First-principles data

* OH-terminated amorphous SiO2 (4.1 OH nm⁻²), H2 adsorbed on a full inhibitor layer of (diethylamino)trimethylsilane (bound by SiMe3(NEt2) + H* → SiC3H9* + C4H11N; 2.8 per nm²), 1.45 nm² slab cell, gas phase at 10 Pa: transition-state theory on ωB97M-V//r2SCAN+rVV10 (remark: r2SCAN+rVV10 missed its lab check on layers' densities and losses; one patch of a glass that a learned potential made; the slab has a lower form) lg θeq for molecular adsorption at 250 °C, with no reactions considered -6.4